{"compound": "Sb₃AsS₆", "space_group": "P2₁/m, No. 11", "system": "2D slab, 1-layer slab", "method": "HSEsol", "calculated VBM–CBM gap [eV]": 1.54}
{"compound": "CrNb₄N₅", "space_group": "I4/m, No. 87", "system": "(100)-oriented surface, thickness t = 10.3 Å", "method": "PBEsol+DMFT", "calculated VBM–CBM gap [eV]": 0.00}
{"compound": "AlAg₂F₅", "system": "slab model of the (010) surface, roughly 14 angstroms thick, using the ordered phase's crystallographic axes, outermost fluorine atoms replaced by bromine", "method": "HSEsol", "calculated VBM–CBM gap [eV]": 1.69}
{"compound": "ordered Hf₀.₈Zr₀.₂Se₂", "space_group": "C2/m, No. 12", "system": "2D slab, 2 layers thick", "method": "GW (G0W0@r2SCAN)", "calculated VBM–CBM gap [eV]": 1.53}